r²SCAN predicts that the neutral Zn vacancy (VZn) (site 3 of 7) in monoclinic Zn7S5Te2 (Cm) (simulation box of 28 atoms) has a mean outward shift of the defect site's first shell of neighbours of -0.080 Å and a largest shift of a host atom of 0.236 Å.